r2SCAN molecular dynamics run on initially clean Mo(110) surface with Cl at a coverage of 4.8 × 10¹⁴ cm⁻², recoil ejection of MoCl2 from the surface, kick along the outward normal to the group MoCl2 as a whole with ligands that it shared with its neighbours, which has 10 Mo-Mo and 4 Cl-Mo bonds to the surface and whose Mo lies 1.82 Å below the highest atom, 0.84 nm² cell at 0 K (remark: not checked against measurements) finished: outward kinetic energy left to the MoCl2 once it has escaped (estimated after a recoil of 9.885 eV) = 0.21 eV, outward kinetic energy left to the MoCl2 once it has escaped (estimated after a recoil of 14.58 eV) = 4.94 eV
rev-vdW-DF2 run on reaction SiH3N(CH3)2* → N(CH3)2* + SiH3* on Si-terminated C54-TiSi2(111) precovered with 1.7 C6H6 per nm², 1.82 nm² surface supercell (remark: this method missed its lab check on clean surfaces' barriers; the barrier may be too high, as the path starts above the reactants' lowest state) finished: activation barrier from the adsorbed reactant = 0.34 eV
DFT (r2SCAN) run on F-43m phase of ZnTe with Cu-for-Zn substitution at 6.25% of the Zn positions (doping level 1.1×10²¹ cm⁻³), neutral dopants in a periodic supercell, lattice constants fixed at the undoped r2SCAN+rVV10 values, without SOC (remark: the same calculation in HSE06 missed its lab check) finished: rise of the absorption edge = 0.271 eV
DFT (r2SCAN) run on F-43m phase of SiGe with O-for-Ge substitution at 6.25% of the Ge positions (doping level 1.5×10²¹ cm⁻³), ordered alloy, periodic array of neutral dopants, at the undoped r2SCAN lattice, site symmetry mm2 (remark: not checked against measurements; the host is distorted throughout the cell) finished: linear lattice strain per dopant density = -5.48 Å³, theoretical change in the band gap from the dopants' lattice strain alone = -0.037 eV
RPBE run on Zn at the coincidence-site interface joining Ru(0001) to TiN(001), solute coverage 1 atom per 1.01 nm², 16:11 coincidence cell, 4.3° rotation, TiN strained 3.1% and -0.2% (remark: not checked against measurements; an idealized interface, with no sites tried inside the TiN) finished: segregation energy from a substitutional site in bulk Ru (negative if bound) (most stable site) = -1.06 eV
HSE06 on r2SCAN geometries run on amorphous In-Ga-Zn oxide (In:Ga:Zn = 3:2:1), O atom (bonded to 1 In and 2 Ga; to 2 In and 2 Ga without the defect; 1.53 Å from the defect) at interstitial H (charge -1; as a hydroxyl; nearest metals Ga at 2.3 Å, In at 2.3 Å, In at 2.6 Å, In at 2.9 Å and Ga at 2.9 Å) (remark: such values missed their lab check; a learned potential made the glass; it may ionize in a larger cell; metals trap two of the electrons, and in HSE06 such forms are almost never as stable as charge +1) finished: quadrupole coupling C_Q of ¹⁷O = -4.83 MHz
RPBE run on one adsorbed iron atom at a step with a triangular microfacet (B type) on the (111) surface of palladium (remark: the same calculation in r2SCAN+rVV10 missed its lab check on barriers; the adatom is metastable, as it's lower once it enters or rearranges the surface; the slab's magnetism may be an artefact) finished: hopping barrier on the upper terrace = 0.120 eV, hopping barrier along the step's foot = 0.318 eV, barrier for descending the step by a hop, from its upper edge = 0.707 eV, Ehrlich-Schwoebel barrier by a hop (descent saddle less terrace saddle) = 0.619 eV, barrier for descending the step by exchange, from its upper edge = 0.068 eV, Ehrlich-Schwoebel barrier by exchange (descent saddle less terrace saddle) = -0.021 eV
HSE06 ΔSCF run on epi-Si0.5Ge0.5 on (001) Si with no strain relaxation, Ge atom (bonded to 3 Si at 2.40 to 2.54 Å; 2.1 Å from the defect's centre; 2.1 Å into the Si0.5Ge0.5 from the interface) at a Si vacancy (charge 0; 0.7 Å into the Si0.5Ge0.5 from the interface) in a stack (remark: atoms' shifts narrowly missed their lab check; one small model of the interface) finished: core-level Ge 2p binding-energy shift (relative to the same atom without the defect) = -0.12 eV
optB88-vdW//rev-vdW-DF2 run on an adlayer of AlCl on Al-terminated NiAl(100), 1.0 nm² cell (remark: not checked against measurements) finished: mean adsorption energy per adsorbate (negative if bound) (8.0 per nm²) = -2.11 eV, mean adsorption energy per adsorbate (negative if bound) (9.0 per nm²) = -2.04 eV, mean adsorption energy per adsorbate (negative if bound) (10.0 per nm²) = -1.87 eV
r2SCAN+rVV10 run on tetragonal P42/nmc ZrO2 co-doped with Al on 3.12% of cation sites and H on 1.56% of anion sites, σ = 0, single SQS configuration, Zr31AlO63H finished: volume per cation site = 33.36 Å³
r2SCAN+rVV10 on rescaled rev-vdW-DF2 geometries run on IrAl(110) slab with one Pd atom substituted at the Ir site 0.3 Å below its Al/Ir-terminated surface (remark: the same calculation in rev-vdW-DF2 missed its lab check on pure metals) finished: substitution energy (Pd taken from solid Pd, Ir returned to solid Ir) = -0.24 eV, segregation energy (from the like site 4.4 Å deep, negative if this site is favored) = -0.83 eV
hybrid DFT (HSE06) run on diamond-cubic Ge [Fd-3m], vacancy of Ge next to interstitial Li, net spin 1 μB at charge -2 and 0 μB at charge -3 (remark: from an extrapolated curve; such values missed their lab check) finished: relaxation energy (charge -2, from the geometry of charge -3) = 0.08 eV, Huang Rhys factor (charge -2, from the geometry of charge -3) = 7.4
r2SCAN-D4//ωB97X-D3(BJ) run on gaseous Co(CO)2(NO)(py), name: dicarbonyl(nitrosyl)(pyridine)cobalt (remark: not checked against measurements) finished: vertical ionization energy = 7.29 eV, adiabatic ionization energy = 7.10 eV, vertical electron affinity = 0.54 eV, adiabatic electron affinity (the anion is in loosely held pieces) = 1.13 eV
hybrid DFT (HSE06) run on cubic MgO (magnesium oxide) [Fm-3m], H_{i}-Ti_{Mg}, lowest-energy configuration for each charge state (remark: not checked against measurements) finished: relaxation volume (charge 0) = 8.0 Å³
DFT (r2SCAN) run on a-GaZnO (Ga:Zn = 1:5), O atom (bonded to 4 Zn; 3.37 Å from the defect) at an O vacancy holding one H (charge +1; as H on metal; the missing O was bonded to 1 Ga and 2 Zn; nearest metals Zn at 1.7 Å, Zn at 1.9 Å, Ga at 2.4 Å, Zn at 2.8 Å and Zn at 2.8 Å) (remark: not checked against measurements; a learned potential made the glass; without the cell's charged background, about 0.2 eV higher per unit of positive charge; with the core hole its sign may differ) finished: initial-state O 1s binding-energy shift (relative to its element's mean in the defect-free film) = -0.28 eV, initial-state O 1s binding-energy shift (relative to the same atom without the defect) = 0.01 eV
DFT (r2SCAN) run on a-In2O3, O atom (bonded to 3 In; 3.14 Å from the defect) at interstitial H (charge +1; as a hydroxyl; nearest metals In at 2.6 Å, In at 2.7 Å, In at 2.8 Å, In at 2.9 Å and In at 2.9 Å) (remark: such values missed their lab check; a learned potential made the glass) finished: quadrupole coupling C_Q of ¹⁷O = 3.83 MHz, field-gradient asymmetry η = 0.14